First-principles data

Task: estimate the r²SCAN ΔSCF result for C on Ge's site next to Ga on Ge's site in diamond-cubic Ge in Fd-3m (at the measured lattice, charge -1, atom: Ge with 1 C at 2.07 Å and 3 Ge at 2.49 to 2.51 Å, 2.1 Å from the defect) (remark: such values missed their lab check; one k-point can split like atoms by about 0.3 eV).
Answer: change in germanium 2p binding energy from its perfect-crystal value 0.12 eV, initial-state contribution to the Ge 2p core-level shift relative to the perfect crystal 0.05 eV and final-state contribution to the Ge 2p core-level shift relative to the perfect crystal 0.07 eV

Task: estimate the PBEsol ΔSCF on HSE06 geometries result for a Ge atom (bonded to 3 Ge at 2.47 to 2.49 Å; 0.0 Å from the defect's centre; 1.3 Å into the Ge from the interface) at a Ge dangling bond (backed by three Ge) (charge -1; 1.3 Å into the Ge from the interface) in a stack of GeO2/Ge(001) stack (remark: atoms' shifts narrowly missed their lab check; one small model of the interface).
Answer: Ge 2p CLS vs. the same atom with the defect absent -0.94 eV, Ge 2p binding-energy shift excluding final-state screening, vs. the same atom with no defect -0.83 eV and final-state contribution to the Ge 2p core-level shift relative to the same atom without the defect -0.11 eV